First-principles data

We ran DFT-r2SCAN on an added nitrogen atom in amorphous TaN (mean over cells, without zero-point energy) (remark: not checked against measurements; the glass itself settled at a site, which makes this unsure; a most stable site has a host atom moved to another place, and a lower one may have been missed; exchange with the host's own atoms wasn't searched, and may be easier; for H in metallic glasses such barriers are mostly above the measured ones; a learned potential made the glass) and found that its activation energy of the diffusion coefficient is 3.12 eV.
When gaseous ReI5 (name: rhenium pentaiodide) is calculated with r2SCAN-D4//ωB97X-D3(BJ) (remark: not checked against measurements; probably a little low, as the bonds to iodine come out too short), the EA_vert is 2.96 eV.
When the gas-phase bond fission of SeHF yielding SeF + H is calculated with PBE0-D3(BJ)//ωB97X-D3(BJ) (remark: not checked against measurements), the bond dissociation energy (BDE) at 0 K is 2.99 eV.
We ran DFT-PBEsol on polar orthorhombic (Pca21) Hf₀.₅Zr₀.₅O₂ with Ta on 3.12% of the cation sites and N on 1.56% of the anion sites (stress-free, one quasi-random Zr16Hf15TaO63N cell, uniform polarization reversal with oxygen crossing the cation planes, through Pbcm) (remark: not checked against measurements) and found that its energy barrier to polarisation reversal, ΔE_b is 146.9 meV per formula unit, its end-point energy difference of the switching path (final minus initial) at fixed dopant arrangement is 3.7 meV per formula unit and its half the switched polarization along c is 66.9 μC cm⁻².
We ran PBEsol on r2SCAN+rVV10 geometries on La in place of Hf at the 180° domain wall on (010) in polar orthorhombic (Pca21) Hf0.5Zr0.5O2 (with the tetragonal pattern kept and the polar layers in register, cations ordered in planes that alternate along c, charge -1, defect at (0, 0, 0) of the non-polar parent's cell, one defect per 53 Å² of wall, wall moving with oxygen staying in its cation tetrahedron) (remark: not checked against measurements; the wall slides freely from some places; a well on the path isn't counted; uncorrected for its images' field, which can attract the wall) and found that its maximum cumulative energy rise as the domain wall passes the defect, easier direction is 0.327 eV and its overall energy barrier for the domain wall to pass the defect, harder direction is 0.514 eV.
When randomly placed Ni vacancies in NiAl (nickel monoaluminide) (Pm-3m, no. 221) (11.8 per 100 lattice sites, or 24% of the Ni sites) is calculated with r2SCAN on PBEsol geometries, the electronic density of states at the Fermi energy, N(E_F) is 0.36 states/(eV atom).
When one Ne atom in hydrogenated a-Si containing 10 atomic percent hydrogen (represented by H₁₂Si₁₀₈) is calculated with transition-state theory on rev-vdW-DF2 on r2SCAN+rVV10 geometries (remark: not checked against measurements; a learned potential made the glass; uncertain by an order of magnitude or more; a real film may be far more permeable; in some cells the top is approximate, as no saddle converged), the dilute-gas permeability at 25 °C (log10 of the value in mol/(m s Pa), median of 5 cells) is -50.0, the dilute-gas permeability at 200 °C (log10 of the value in mol/(m s Pa), median of 5 cells) is -36.8 and the dilute-gas permeability at 400 °C (log10 of the value in mol/(m s Pa), median of 5 cells) is -30.1.
When the gas-phase dissociation ZnEt(OEt) → Zn(OEt) + C2H5 is calculated with B2GP-PLYP-D3(BJ)//ωB97X-D3(BJ) (remark: not checked against measurements), the bond dissociation energy (BDE) at 0 K is 2.90 eV.
When an isolated pair of neutral Pd and Sb atoms (lowest electronic state found, relative to the separate atoms) is calculated with scalar-relativistic PBE0 (remark: not checked against measurements), the pair potential V(r) at r = 0.8 Å is 651.2 eV, the pair potential V(r) at r = 0.9 Å is 409.1 eV, the pair potential V(r) at r = 1 Å is 263.6 eV, the pair potential V(r) at r = 1.1 Å is 171.8 eV, the pair potential V(r) at r = 1.2 Å is 110.6 eV and the pair potential V(r) at r = 1.3 Å is 70.05 eV.
We ran DFT-r2SCAN on an O atom (bonded to 2 In and 1 Ga; 2.80 Å from the defect) at an O vacancy (charge 0; the missing O was bonded to 2 In and 1 Zn; nearest metals Zn at 1.6 Å, In at 1.9 Å, In at 2.5 Å, Ga at 3.0 Å and Ga at 3.5 Å) in low-density a-InGaZnO₄ (ρ = 4.75 g/cm³) (remark: not checked against measurements; a learned potential made the glass; with the core hole its sign may differ) and found that its initial-state ΔBE(O 1s) vs. the O mean in the defect-free film is 0.39 eV and its O 1s BE shift (initial state only, same atom, defective minus pristine) is -0.21 eV.
When the (110) 180° domain wall in tetragonal KNbO₃ (at -2% biaxial strain across the polar axis) is calculated with DFT-r2SCAN (remark: not checked against measurements), the γ_DW is 35.4 mJ/m² and the polarisation difference between the two domains separated by the wall is 115.3 μC cm⁻².
When a Si dangling bond (backed by three Si, a model of the Pb1 centre) with added H near the interface of nitrided SiO₂/Si(001) (0.6 Å into the Si from interface 2) is calculated with DFT-HSE06 (remark: one site in one model; shallow levels aren't counted; a lower structure may be missing), the stable defect charge state q from VBM to CBM of Si is 0.00 e.
When an O atom (bonded to 2 Hf at 2.01 to 2.16 Å and 1 Mo at 2.14 Å; 2.1 Å into the monoclinic HfO2(010) from the electrode's outer plane) in a stack of m-HfO₂(010) between two Mo(110) contacts (5.6 extra O/nm²) is calculated with LAK ΔSCF on r2SCAN geometries (remark: atoms' shifts narrowly missed their lab check; one small model of the interface; the shift's zero is unsure by a few tenths of an eV), the O 1s CLS vs. mean BE in m-HfO₂(010) at 3–5.5 Å from the metal is -1.10 eV.
We ran DD-RSH-CAM on tungsten at an interstitial site in ordered Hf₀.₅Zr₀.₅O₂ (P-1, no. 2) (an ordered alloy) (remark: a lower state may be missing; spin-orbit coupling matters here, and is left out; less sure for a partly filled d or f shell; this method missed its lab check) and found that its trap level E_t − E_v (5+/4+) is 2.52 eV, its trap depth E_c − E_t (5+/4+) is 3.99 eV, its trap level E_t − E_v (4+/3+) is 3.04 eV, its trap depth E_c − E_t (4+/3+) is 3.48 eV, its trap level E_t − E_v (3+/2+) is 3.87 eV and its trap depth E_c − E_t (3+/2+) is 2.65 eV.
When a single Au adatom on Au(100) is calculated with DFT-PBEsol (remark: the same calculation in r2SCAN+rVV10 missed its lab check on metal adatoms), the adatom adsorption energy E_ads (gas-phase atom as zero, negative if bound) is -3.361 eV.
When O_i in a-Ga₂O₃ (at a site where it rests at charge 0 as a peroxide ion, with O bonded to Ga at 1.95 Å, Ga at 2.10 Å, and O bonded to Ga at 1.93 Å, Ga at 2.01 Å) is calculated with HSE06 (relaxed in HSE06) (remark: a learned potential made the glass; not checked against measurements, and a related check on crystals missed; the RPA puts such levels lower in energy; one site in one model), the trap depth E_c − E_t (0/2−) is 1.62 eV.
We ran DFT-HSE06 on substrate-free 1L-SnO with one adsorbed Sn atom (remark: a further charge may be stable; a charge is only barely stable) and found that its stable charge state at midgap Fermi level is 0.00 e, its upper limit of the stable charge-state range is 2 e and its minimum stable defect charge q_min is -2 e.
When the gas-phase formation of AlH(CH₃)Cl and CH₄ from AlH(CH₃)₂ and HCl by protonolysis is calculated with transition-state theory with Eckart tunneling on ωB97M-V//ωB97X-D3(BJ) (remark: this method missed its lab check on rates), the log10(k_∞/k_coll) at 100 °C is -4.2, the log10(k_∞/k_coll) at 200 °C is -4.1, the log10(k_∞/k_coll) at 300 °C is -4.0 and the log10(k_∞/k_coll) at 400 °C is -3.9.
When tetragonal (P42/nmc) HfO2 with Dy on 6.25% of the cation sites and compensating vacancies on 1.56% of the O sites (stress-free, one quasi-random Hf30Dy2O63 cell) is calculated with HSE06 on r2SCAN+rVV10 geometries (remark: not checked against measurements; 4f levels left out), the highest occupied level relative to that of the polar Pca2_1 phase, aligned at the anions is -0.10 eV and the CBO with respect to the polar Pca21 phase, aligned at the anions is 1.08 eV.
When an ordered monolayer of the thiol C2H6S (R-SH → RS* + ½ H2, R = ethyl) on pristine Ag(111) (5.56 molecules per nm², 2 per cell) is calculated with r2SCAN+rVV10 on rev-vdW-DF2 geometries (remark: not checked against measurements; without the metal adatoms that real thiolates bind), the average reaction energy per adsorbate (uncoated surface and gas as reference, negative = favourable) is -0.87 eV.
We ran rev-vdW-DF2 on a 4-layer stack of H-MoTe2 in AbA BcB CbC BaB stacking (sites lettered from the bottom, anions in capitals) (remark: not checked against measurements) and found that its Δz between the facing atomic planes of layers 1 and 2 (bottom layer = 1) is 3.441 Å, its Δz between the facing atomic planes of layers 2 and 3 (bottom layer = 1) is 3.406 Å and its Δz between the facing atomic planes of layers 3 and 4 (bottom layer = 1) is 3.444 Å.
We ran DFT-HSE06 on Fe on Al's site in alpha-Al2O3 (R-3c) (net spin 3 μB at charge +2 and 2 μB at charge +1) (remark: such barriers missed their lab check, and real ones can be far lower) and found that its height of the crossing point above the initial-state minimum in the configuration coordinate diagram, hole capture at q = +1 is 0.02 eV and its Marcus barrier height for hole trapping at the defect with charge +1 is 0.03 eV.
When a free-standing fluorite (Fm-3m) CeO₂(111) slab with 5 cation layers (with 1 NH3 taken up on each face per 51 Å² cell) is calculated with LDA on r2SCAN+rVV10 geometries (remark: not checked against measurements), the E_surf (mean of both faces, relative to the crystal and free NH3 at 0 K) is 0.76 J/m^2, the energy relative to the bulk cubic (fluorite, Fm-3m) phase and free NH3 at 0 K is 242.7 meV per cation and the adsorption energy per NH₃ relative to the bare film (negative if favorable) is -0.818 eV.
When the ligand transfer Cl* + Zn(C2H5)2 → C2H5* + ZnCl(C2H5), which hands C2H5 to a top Hf atom (originally bonded to 4 O and 3 Cl) on HfO₂(-111) (monoclinic, chlorinated surface, 9.2 Cl/nm²) (1.31 nm² cell) is calculated with r2SCAN+rVV10 (remark: includes the strain of a crowded layer), the ZPE correction to the adsorption energy before reaction is 0.03 eV.